First-principles data

| Formula | Symmetry | System | Method | Calculated E$_{gap}$ [eV] |
|---|---|---|---|---|
| ordered Ge$_{0.75}$Si$_{0.25}$O$_{2}$ | C2/m, no. 12 | -0.8% uniaxial strain along [001] | HSE06@PBE | 4.3 |
| ordered Ca$_{0.5}$Sr$_{0.5}$SnO$_{3}$ | P4/mmm, no. 123 | - | PBE | 1.5 |